Computed values

Q: What does PBE0-D3(BJ)/SMD//B3LYP-D4 with 12 explicit outer waters give for the aqueous half-reaction [MoOF3(OH)(H2O)]⁻ + H⁺ + e⁻ ⇌ [MoF3(OH)2(H2O)]⁻ (remark: the method's mean absolute error on like measurements is 0.19 V)?
A: The standard-state reduction potential referenced to SHE is -0.26 V.

Task: estimate the ωB97M-V/SMD//B3LYP-D4 with 12 explicit outer waters result for the aqueous half-reaction [MoO3F(H2O)2]⁻ + H⁺ + e⁻ ⇌ [MoOF(OH)3]⁻ + H2O (remark: the method's mean absolute error on like measurements is 0.19 V).
Answer: standard-state reduction potential referenced to SHE 0.17 V

Task: estimate the PBE0-D3(BJ)/SMD//B3LYP-D4 with 12 explicit outer waters result for the aqueous half-reaction [CrO2F3(OH)]²⁻ + 3 H⁺ + 3 e⁻ ⇌ [CrF3(OH)2(H2O)]²⁻ (remark: the method's mean absolute error on like measurements is 0.19 V).
Answer: standard-state reduction potential referenced to SHE 1.87 V

Q: What does ωB97M-V/C-PCM//B3LYP-D4 with no outer waters and a literature proton hydration energy give for the aqueous half-reaction [Cu(C4H13N3)(H2O)2]²⁺ + e⁻ ⇌ [Cu(C4H13N3)(H2O)]⁺ + H2O (ligand, in any protonation state: diethylenetriamine) (remark: the same calculation in ωB97M-V/SMD missed its lab check)?
A: The standard-state reduction potential referenced to SHE is 0.18 V.

Q: What does PBE0-D3(BJ)/SMD//B3LYP-D4 with no outer waters and a literature proton hydration energy give for the aqueous half-reaction [RuF(OH)3(H2O)2] + e⁻ ⇌ [RuF(OH)3(H2O)2]⁻ (remark: the same calculation in ωB97M-V/SMD missed its lab check; the method's mean absolute error on like measurements is 0.38 V)?
A: The standard-state reduction potential referenced to SHE is -0.30 V.

Q: What does ωB97M-V/SMD//B3LYP-D4 with 12 explicit outer waters give for the aqueous half-reaction [Cu(C2H4N4)(H2O)5]²⁺ + e⁻ ⇌ [Cu(C2H4N4)(H2O)2]⁺ + 3 H2O (ligand, in any protonation state: 3-amino-1,2,4-triazole) (remark: the method's mean absolute error on like measurements is 0.19 V; a structure keeps a stray imaginary mode)?
A: The standard-state reduction potential referenced to SHE is 0.25 V.

Task: estimate the ωB97M-V/C-PCM//B3LYP-D4 with no outer waters and a literature proton hydration energy result for the aqueous half-reaction [VO(H2O)5]²⁺ + e⁻ ⇌ [V(OH)2(H2O)4]⁺ (remark: the same calculation in ωB97M-V/SMD missed its lab check).
Answer: standard-state reduction potential referenced to SHE 0.94 V

Task: estimate the ωB97M-V/SMD//B3LYP-D4 with 12 explicit outer waters result for the aqueous half-reaction [MoO3(OH)]⁻ + 2 H2O + e⁻ ⇌ [MoO(OH)5]²⁻ (remark: the method's mean absolute error on like measurements is 0.19 V).
Answer: standard-state reduction potential referenced to SHE -0.72 V

Task: estimate the ωB97M-V/C-PCM//B3LYP-D4 with no outer waters result for the aqueous half-reaction [VO(OH)3] + H2O + H⁺ + e⁻ ⇌ [VO(OH)2(H2O)2] (remark: the same calculation in ωB97M-V/SMD missed its lab check).
Answer: standard-state reduction potential referenced to SHE 0.40 V

Q: What does ωB97M-V/SMD//B3LYP-D4 with no outer waters give for the aqueous half-reaction [Sn(C6H4O2)(OH)2(H2O)2] + 2 H⁺ + 2 e⁻ ⇌ [Sn(C6H4O2)(H2O)2] + 2 H2O (ligand, in any protonation state: catecholate) (remark: this method missed its lab check; the method's mean absolute error on like measurements is 0.49 V)?
A: The standard-state reduction potential referenced to SHE is 0.32 V.

Q: What does PBE0-D3(BJ)/SMD//B3LYP-D4 with 12 explicit outer waters give for the aqueous half-reaction [Cu(C4H5NO4)(H2O)3] + e⁻ ⇌ [Cu(C4H5NO4)(H2O)]⁻ + 2 H2O (ligand, in any protonation state: iminodiacetate) (remark: the method's mean absolute error on like measurements is 0.19 V)?
A: The standard-state reduction potential referenced to SHE is -0.27 V.

Task: estimate the r²SCAN-D4/SMD//B3LYP-D4 with 12 explicit outer waters result for the aqueous half-reaction [AuCl(H2O)3]²⁺ + 2 e⁻ ⇌ [AuCl(H2O)] + 2 H2O (remark: the method's mean absolute error on like measurements is 0.30 V).
Answer: standard-state reduction potential referenced to SHE 1.17 V

Q: What does PBE0-D3(BJ)/SMD//B3LYP-D4 with 12 explicit outer waters give for the aqueous half-reaction [Ti(OH)4(H2O)2] + H⁺ + e⁻ ⇌ [Ti(OH)3(H2O)3] (remark: the method's mean absolute error on like measurements is 0.19 V)?
A: The standard-state reduction potential referenced to SHE is -0.10 V.

Task: estimate the ωB97M-V/SMD//B3LYP-D4 with 12 explicit outer waters result for the aqueous half-reaction [Cu(C6H4O2)(H2O)2] + e⁻ ⇌ [Cu(C6H5O2)(OH)]⁻ + H2O (ligand, in any protonation state: catecholate) (remark: the method's mean absolute error on like measurements is 0.19 V; a ligand is largely a radical, so the oxidation state is only formal).
Answer: standard-state reduction potential referenced to SHE -0.16 V

Q: What does PBE0-D3(BJ)/SMD//B3LYP-D4 with 12 explicit outer waters give for the aqueous half-reaction [MoOF(OH)2(H2O)2] + H⁺ + e⁻ ⇌ [MoF(OH)3(H2O)2] (remark: the method's mean absolute error on like measurements is 0.19 V)?
A: The standard-state reduction potential referenced to SHE is -0.36 V.

Q: What does PBE0-D3(BJ)/SMD//B3LYP-D4 with no outer waters and a literature proton hydration energy give for the aqueous half-reaction [Ru(C3H4N2)(H2O)5]³⁺ + e⁻ ⇌ [Ru(C3H4N2)(H2O)5]²⁺ (ligand, in any protonation state: imidazole) (remark: the same calculation in ωB97M-V/SMD missed its lab check; the method's mean absolute error on like measurements is 0.38 V)?
A: The standard-state reduction potential referenced to SHE is 0.67 V.

Q: What does PBE0-D3(BJ)/SMD//B3LYP-D4 with 12 explicit outer waters give for the aqueous half-reaction [Cu(SO4)2(H2O)4]²⁻ + e⁻ ⇌ [Cu(SO4)2]³⁻ + 4 H2O (ligand, in any protonation state: sulfate) (remark: the method's mean absolute error on like measurements is 0.19 V)?
A: The standard-state reduction potential referenced to SHE is -0.04 V.

Q: What does PBE0-D3(BJ)/SMD//B3LYP-D4 with 12 explicit outer waters give for the aqueous half-reaction [TiCl2(H2O)4]²⁺ + e⁻ ⇌ [TiCl2(H2O)4]⁺ (remark: the method's mean absolute error on like measurements is 0.19 V)?
A: The standard-state reduction potential referenced to SHE is 0.84 V.

Task: estimate the r²SCAN-D4/SMD//B3LYP-D4 with no outer waters and a literature proton hydration energy result for the aqueous half-reaction [MoOCl(OH)3(H2O)]⁻ + e⁻ ⇌ [MoCl(OH)5]²⁻ (remark: the same calculation in ωB97M-V/SMD missed its lab check; the method's mean absolute error on like measurements is 0.26 V).
Answer: standard-state reduction potential referenced to SHE -1.42 V

Task: estimate the ωB97M-V/C-PCM//B3LYP-D4 with no outer waters and a literature proton hydration energy result for the aqueous half-reaction [Cu(C2H3N3)(H2O)5]²⁺ + e⁻ ⇌ [Cu(C2H3N3)(H2O)2]⁺ + 3 H2O (ligand, in any protonation state: 1,2,3-triazole) (remark: the same calculation in ωB97M-V/SMD missed its lab check).
Answer: standard-state reduction potential referenced to SHE 0.91 V

Q: What does PBE0-D3(BJ)/SMD//B3LYP-D4 with 12 explicit outer waters give for the aqueous half-reaction [CrO2F3]⁻ + H2O + 3 H⁺ + 3 e⁻ ⇌ [CrF3(OH)(H2O)2]⁻ (remark: the method's mean absolute error on like measurements is 0.19 V)?
A: The standard-state reduction potential referenced to SHE is 1.83 V.

Q: What does ωB97M-V/SMD//B3LYP-D4 with 12 explicit outer waters give for the aqueous half-reaction [Mn(NH3)2(H2O)4]³⁺ + e⁻ ⇌ [Mn(NH3)2(H2O)4]²⁺ (remark: the method's mean absolute error on like measurements is 0.19 V)?
A: The standard-state reduction potential referenced to SHE is 1.36 V.

Q: What does r²SCAN-D4/SMD//B3LYP-D4 with no outer waters give for the aqueous half-reaction [Mn(OH)3(H2O)3] + H⁺ + e⁻ ⇌ [Mn(OH)2(H2O)3] + H2O (remark: the same calculation in ωB97M-V/SMD missed its lab check; the method's mean absolute error on like measurements is 0.26 V)?
A: The standard-state reduction potential referenced to SHE is 0.04 V.

Task: estimate the LC-ωPBE-D3(BJ)/SMD//B3LYP-D4 with no outer waters result for the aqueous half-reaction [MoO2(OH)2(H2O)] + H⁺ + e⁻ ⇌ [MoO(OH)3(H2O)] (remark: the same calculation in ωB97M-V/SMD missed its lab check; the method's mean absolute error on like measurements is 0.44 V).
Answer: standard-state reduction potential referenced to SHE 0.28 V